polar orthorhombic (Pca21) Hf₀.₅Zr₀.₅O₂ with Sr on 3.12% of the cation sites and compensating vacancies on 1.56% of the O sites, 0% biaxial strain relative to the polar phase's (111) plane, lowest-energy orientation for this phase, one Zr₁₆Hf₁₅SrO₆₃ SQS cell
functional: r2SCAN+rVV10
remark: not checked against measurements
energy relative to the polar Pca21 film: 0.0 meV per formula unit

antipolar Pbca-Hf₀.₅Zr₀.₅O₂ with 3.12% of the host cations replaced by barium and 1.56% of the oxygen sites left vacant to compensate, +1% biaxial strain relative to the polar phase's (111) plane, lowest-energy orientation for this phase, one Zr₁₆Hf₁₅BaO₆₃ SQS cell
functional: LDA
remark: not checked against measurements
energy relative to the polar Pca21 film: -8.9 meV per formula unit

polar orthorhombic (Pca21) ZrO2 with La on 6.25% of the cation sites and Ta on 6.25% of the cation sites, clamped to the polar phase's (001) plane at -2% biaxial strain, in its own lowest orientation, one quasi-random Zr28La2Ta2O64 cell
functional: r²SCAN
remark: not checked against measurements
energy relative to the polar Pca21 film: -20.4 meV per formula unit

polar orthorhombic (Pca21) Hf₀.₅Zr₀.₅O₂ with Ba on 6.25% of the cation sites and compensating vacancies on 3.12% of the O sites, +2% biaxial strain relative to the polar phase's (001) plane, lowest-energy orientation for this phase, one Hf₁₅Zr₁₅Ba₂O₆₂ SQS cell
functional: LDA
remark: not checked against measurements
energy relative to the polar Pca21 film: -18.8 meV per formula unit

antipolar Pbca-HfO₂ with 6.25% of the host cations replaced by barium and 3.12% of the oxygen sites left vacant to compensate, -2% biaxial strain relative to the polar phase's (001) plane, lowest-energy orientation for this phase, one Hf₃₀Ba₂O₆₂ SQS cell
functional: LDA
remark: not checked against measurements
energy relative to the polar Pca21 film: -54.7 meV per formula unit

P42/nmc tetragonal modification of ZrO₂, epitaxial constraint: polar phase (011), biaxial strain +1%, orientation chosen by lowest energy for this phase
functional: LDA
remark: the same calculation in r2SCAN+rVV10 missed its lab check
energy relative to the polar Pca21 film: 33.6 meV per formula unit

polar o-HfO₂ with 6.25% of the cations replaced by Sn, 0% biaxial strain relative to the polar phase's (001) plane, lowest-energy orientation for this phase, one Hf₃₀Sn₂O₆₄ SQS cell
functional: r2SCAN+rVV10
remark: not checked against measurements
energy relative to the polar Pca21 film: 0.0 meV per formula unit

non-polar orthorhombic HfO₂ (space group Pbcn) doped with 6.25 cat.% Ti, +2% biaxial strain relative to the polar phase's (001) plane, lowest-energy orientation for this phase, one Hf₃₀Ti₂O₆₄ SQS cell
functional: LDA
remark: not checked against measurements
energy relative to the polar Pca21 film: 156.3 meV per formula unit

antipolar Pbca-Hf₀.₅Zr₀.₅O₂ with 12.5% of the host cations replaced by lanthanum and 3.12% of the oxygen sites left vacant to compensate, +2% biaxial strain relative to the polar phase's (001) plane, lowest-energy orientation for this phase, one Hf₁₄Zr₁₄La₄O₆₂ SQS cell
functional: r2SCAN+rVV10
remark: not checked against measurements; the polar phase is strongly distorted
energy relative to the polar Pca21 film: -11.6 meV per formula unit

gallium-doped tetragonal ZrO₂ (space group P42/nmc) with Ga on 6.25% of its cation sites and compensating vacancies on 1.56% of its O sites, -2% biaxial strain relative to the polar phase's (001) plane, lowest-energy orientation for this phase, one Zr₃₀Ga₂O₆₃ SQS cell
functional: PBEsol
remark: the same calculation in r2SCAN+rVV10 missed its lab check
energy relative to the polar Pca21 film: -14.0 meV per formula unit

antipolar o-Hf₀.₅Zr₀.₅O₂ (Pbca) with Sn substituted at 6.25% of the cation sites, 0% biaxial strain relative to the polar phase's (001) plane, lowest-energy orientation for this phase, one Hf₁₅Zr₁₅Sn₂O₆₄ SQS cell
functional: LDA
remark: not checked against measurements
energy relative to the polar Pca21 film: -14.4 meV per formula unit

monoclinic Hf₀.₅Zr₀.₅O₂, space group P21/c, +2% biaxial strain relative to the polar phase's (101) plane, lowest-energy orientation for this phase, one Hf₁₆Zr₁₆O₆₄ SQS cell
functional: LDA
remark: not checked against measurements
energy relative to the polar Pca21 film: 16.7 meV per formula unit

monoclinic HfO₂, space group P21/c, doped with gadolinium (6.25% of cation sites) and containing 1.56% compensating oxygen vacancies, +3% biaxial strain relative to the polar phase's (001) plane, lowest-energy orientation for this phase, one Hf₃₀Gd₂O₆₃ SQS cell
functional: HSE06 on r2SCAN+rVV10 geometries
remark: not checked against measurements
energy relative to the polar Pca21 film: -111.9 meV per formula unit

polar orthorhombic (Pca21) ZrO2 with In on 6.25% of the cation sites and compensating vacancies on 1.56% of the O sites, clamped to the polar phase's (001) plane at +2% biaxial strain, in its own lowest orientation, one quasi-random Zr30In2O63 cell
functional: HSE06 on r2SCAN+rVV10 geometries
remark: not checked against measurements
energy relative to the polar Pca21 film: -13.8 meV per formula unit

tetragonal ZrO₂ (P42/nmc) whose O sites are 1.56% vacant, uncompensated, clamping: polar-phase (111) plane at -2% biaxial strain, orientation: lowest in energy for this phase, cell: Zr₃₂O₆₃
functional: HSE06 on r2SCAN+rVV10 geometries
remark: the same calculation in r2SCAN+rVV10 missed its lab check
energy relative to the polar Pca21 film: 7.4 meV per formula unit

antipolar Pbca-HfO₂ with 6.25% of the host cations replaced by lutetium and 1.56% of the oxygen sites left vacant to compensate, -2% biaxial strain relative to the polar phase's (001) plane, lowest-energy orientation for this phase, one Hf₃₀Lu₂O₆₃ SQS cell
functional: PBEsol
remark: not checked against measurements
energy relative to the polar Pca21 film: -42.9 meV per formula unit

lutetium-doped tetragonal ZrO₂ (space group P42/nmc) with Lu on 6.25% of its cation sites and compensating vacancies on 1.56% of its O sites, 0% biaxial strain relative to the polar phase's (001) plane, lowest-energy orientation for this phase, one Zr₃₀Lu₂O₆₃ SQS cell
functional: r2SCAN+rVV10
remark: this method missed its lab check
energy relative to the polar Pca21 film: 12.3 meV per formula unit

gadolinium-doped tetragonal HfO₂ (space group P42/nmc) with Gd on 12.5% of its cation sites and compensating vacancies on 3.12% of its O sites, -2% biaxial strain relative to the polar phase's (111) plane, lowest-energy orientation for this phase, one Hf₂₈Gd₄O₆₂ SQS cell
functional: PBEsol
remark: the same calculation in r2SCAN+rVV10 missed its lab check; the tetragonal cell is distorted, and is tetragonal only on average
energy relative to the polar Pca21 film: -24.9 meV per formula unit

polar orthorhombic (Pca21) ZrO₂ with Zn on 3.12% of the cation sites and compensating vacancies on 1.56% of the O sites, 0% biaxial strain relative to the polar phase's (001) plane, lowest-energy orientation for this phase, one Zr₃₁ZnO₆₃ SQS cell
functional: r²SCAN
remark: not checked against measurements
energy relative to the polar Pca21 film: 0.0 meV per formula unit

antipolar Pbca-ZrO₂ with 6.25% of the host cations replaced by lanthanum and 1.56% of the oxygen sites left vacant to compensate, +1% biaxial strain relative to the polar phase's (111) plane, lowest-energy orientation for this phase, one Zr₃₀La₂O₆₃ SQS cell
functional: r2SCAN+rVV10
remark: not checked against measurements
energy relative to the polar Pca21 film: -6.5 meV per formula unit

polar orthorhombic (Pca21) HfO₂ with Al on 12.5% of the cation sites and compensating vacancies on 3.12% of the O sites, 0% biaxial strain relative to the polar phase's (111) plane, lowest-energy orientation for this phase, one Hf₂₈Al₄O₆₂ SQS cell
functional: r²SCAN
remark: not checked against measurements; a more distorted form of the stress-free polar phase is lower
energy relative to the polar Pca21 film: 0.0 meV per formula unit

antipolar Pbca-Hf₀.₅Zr₀.₅O₂ with 12.5% of the host cations replaced by gallium and 3.12% of the oxygen sites left vacant to compensate, -2% biaxial strain relative to the polar phase's (001) plane, lowest-energy orientation for this phase, one Hf₁₄Zr₁₄Ga₄O₆₂ SQS cell
functional: r2SCAN+rVV10
remark: not checked against measurements
energy relative to the polar Pca21 film: -5.8 meV per formula unit